PBE+D3(BJ) run on tungsten sulfide WS2 (space group #194), uniaxial [1-100] strain of +3% finished: lowest optical phonon at the zone centre (negative if imaginary) = 28.22 cm⁻¹
SevenNet-0 (machine-learned potential) run on Pt2BeGa intermetallic (space group #225) finished: lowest optical phonon at the zone centre (negative if imaginary) = -155.7 cm⁻¹
r²SCAN run on aluminum gallium nitride AlGa3N4 (space group #156), uniaxial [11-20] strain of -0.75% finished: lowest optical phonon at the zone centre (negative if imaginary) = 110.4 cm⁻¹
PET-MAD-S 1.6 (machine-learned potential) run on sodium zinc phosphide NaZnP (space group #186) finished: lowest optical phonon at the zone centre (negative if imaginary) = 35.72 cm⁻¹
PET-OMat-S (machine-learned potential) run on calcium silicide CaSi (space group #63), same cell size and shape as SrSi finished: lowest optical phonon at the zone centre (negative if imaginary) = 108.5 cm⁻¹
GGA-PBEsol run on lithium tin oxide Li8SnO6 (space group #185) finished: lowest optical phonon at the zone centre (negative if imaginary) = 94.98 cm⁻¹, mean electronic relative permittivity = 3.250, long-wavelength refractive index (mean over directions) = 1.803, birefringence (extraordinary less ordinary index) = 0.014
GGA-PBEsol run on trigonal Li2ZrF6, biaxial ε_∥ = -1%, (0001) plane finished: lowest optical phonon at the zone centre (negative if imaginary) = 159.9 cm⁻¹, mean electronic relative permittivity = 2.378, long-wavelength refractive index (mean over directions) = 1.542, birefringence (extraordinary less ordinary index) = 0.014
PET-OMAD-S (machine-learned potential) run on SnGeSb4S8 (space group #8) finished: lowest optical phonon at the zone centre (negative if imaginary) = -130.6 cm⁻¹
GGA-PBE run on Li2NbAsO6 (space group #146) finished: lowest optical phonon at the zone centre (negative if imaginary) = 151.8 cm⁻¹, mean electronic relative permittivity = 4.364, long-wavelength refractive index (mean over directions) = 2.089, birefringence (extraordinary less ordinary index) = -0.415
PET-OMat-S (machine-learned potential) run on TaNbP2 (space group P-6m2) finished: lowest optical phonon at the zone centre (negative if imaginary) = 76.07 cm⁻¹
PET-OMat-S (machine-learned potential) run on LaCu2 intermetallic (space group #191), under 3 GPa pressure finished: lowest optical phonon at the zone centre (negative if imaginary) = 120.0 cm⁻¹
LDA run on SnSi2Ge3 (space group P3m1), -0.5% uniaxial strain along [0001] finished: lowest optical phonon at the zone centre (negative if imaginary) = 48.69 cm⁻¹
GGA-PBEsol run on scandium yttrium aluminum nitride ScYAl2N4 (space group #10) finished: lowest optical phonon at the zone centre (negative if imaginary) = 120.9 cm⁻¹
GGA-PBE run on hafnium titanium oxide HfTiO4 (space group #119), biaxial ε_∥ = -1.6%, (001) plane finished: lowest optical phonon at the zone centre (negative if imaginary) = -46.24 cm⁻¹
GFN1-xTB (tight binding) run on SnSiGe2 (space group P-4m2) finished: lowest optical phonon at the zone centre (negative if imaginary) = 49.11 cm⁻¹
MACE-MPA-0 (machine-learned potential) run on lithium indium telluride LiInTe2 (space group #160) finished: lowest optical phonon at the zone centre (negative if imaginary) = 37.03 cm⁻¹
GGA-PBE run on PbSnO2, sheet, +2% biaxial strain in its plane finished: lowest optical phonon at the zone centre (negative if imaginary) = 86.18 cm⁻¹
LDA+U run on Na2O (space group Pn-3m) finished: lowest optical phonon at the zone centre (negative if imaginary) = -47.39 cm⁻¹
MACE-MPA-0 (machine-learned potential) run on TiTaRu2 (space group P4/mmm) finished: lowest optical phonon at the zone centre (negative if imaginary) = 99.40 cm⁻¹
PET-OMAD-S (machine-learned potential) run on Mg2CdWTe6 (space group I4/m) finished: lowest optical phonon at the zone centre (negative if imaginary) = -107.6 cm⁻¹
LDA run on L12 CuNi3 finished: lowest optical phonon at the zone centre (negative if imaginary) = 214.2 cm⁻¹
r²SCAN run on molybdenum rhenium sulfide MoReS4, 2D sheet finished: lowest optical phonon at the zone centre (negative if imaginary) = 121.7 cm⁻¹
GGA-PBEsol run on wurtzite AlAs (space group P63mc), +3% biaxial strain in the (0001) plane finished: lowest optical phonon at the zone centre (negative if imaginary) = 68.28 cm⁻¹
SevenNet-l3i5 (machine-learned potential) run on TlIn2P3 (space group P3m1), +4.5% uniaxial strain along [1-100], other dimensions held finished: lowest optical phonon at the zone centre (negative if imaginary) = 44.81 cm⁻¹
LDA run on strontium hafnium lead oxide Sr2HfPbO6 (space group #87) finished: lowest optical phonon at the zone centre (negative if imaginary) = -107.6 cm⁻¹
GGA-PBEsol run on cadmium zinc oxide CdZnO2 (space group #160) finished: lowest optical phonon at the zone centre (negative if imaginary) = 29.17 cm⁻¹
GFN1-xTB (tight binding) run on hexagonal close-packed Pd, biaxial ε_∥ = +1%, (10-10) plane finished: lowest optical phonon at the zone centre (negative if imaginary) = 54.25 cm⁻¹
MACE-MPA-0 (machine-learned potential) run on Pt4CuAl3 (space group P3m1) finished: lowest optical phonon at the zone centre (negative if imaginary) = 39.54 cm⁻¹
PET-MAD-S 1.6 (machine-learned potential) run on cadmium zinc sulfide CdZnS2 (space group #156), same cell size and shape as CdZnSe2 finished: lowest optical phonon at the zone centre (negative if imaginary) = 62.20 cm⁻¹
GGA-PBE run on Al4P2AsSb (space group #25), under 3 GPa pressure finished: lowest optical phonon at the zone centre (negative if imaginary) = 67.26 cm⁻¹
GGA-PBE run on Mg2SSe (space group #115) finished: lowest optical phonon at the zone centre (negative if imaginary) = 103.3 cm⁻¹
PW91 run on platinum selenide PtSe2, 2D sheet finished: lowest optical phonon at the zone centre (negative if imaginary) = 169.1 cm⁻¹